DFT results

- Ga3AlAsSb3 (Pmm2): TPSS formation energy -0.2 eV/atom
- MnPt8 (I4/mmm): MACE-MPA-0 (machine-learned potential) formation energy -0.2 eV/atom
- Na2HgGeSSe3 (Cm): PBEsol formation energy -0.6 eV/atom
- Pb4ZnS5 (I4): HSE06 formation energy -0.6 eV/atom